Computed values

* hexagonal Sr3MnN3 (space group P63/m), point defect S_N, substituted fraction x = 1/12: WC N(E) within ~0.4 eV of E_F 0.485 states/eV per atom, spin polarization near E_F 48.88 %, net spin magnetic moment per cell 6.418 μ_B, largest atomic spin magnetic moment 1.837 μ_B
* monoclinic Rh15Ir2Pt19 (space group Cm), two solute atoms near each other: r2SCAN-L N(E) within ~0.4 eV of E_F 1.554 states/eV per atom